CuMg$_7$O$_8$ (#166), at 15 GPa | PBEsol+DMFT | calculated band gap E$_g$ 4.7 eV
Au$_4$Cd$_3$Sr (#156) | HISS | calculated band gap E$_g$ 0.0 eV
NbWGe2Si2 (C2/m) | GGA-PBEsol | calculated band gap E$_g$ 0.0 eV
Al$_2$In$_3$PSb$_4$ (#8), +4.5% shear strain between [010] and [001] | HSE | calculated band gap E$_g$ 0.8 eV
GaCdPSe (#160) | evGW@r²SCAN | calculated band gap E$_g$ 1.8 eV
AsCl$_5$ (#12), at 2 GPa | evGW0@r²SCAN | calculated band gap E$_g$ 3.3 eV
SnCu$_3$CdMg (#186), on the lattice of MgCdCu3Ga | HSE12 | calculated band gap E$_g$ 0.0 eV
ordered Sn$_{0.5}$Ge$_{0.5}$S$_2$ (#112) | TASK | calculated band gap E$_g$ 2.1 eV
In3AlN3Sb (Pm), on the lattice of Ga3AlN3Sb | HSE | calculated band gap E$_g$ 0.0 eV
SbN$_9$ (#148), at 1 GPa | evGW0@r²SCAN | calculated band gap E$_g$ 5.0 eV
MgLi$_3$Ir$_8$Ge$_4$ (#139) | GGA-PBEsol | calculated band gap E$_g$ 0.0 eV
Ag$_2$Cs$_3$I (#123), +3% uniaxial strain along [100], other dimensions held | r²SCAN | calculated band gap E$_g$ 0.5 eV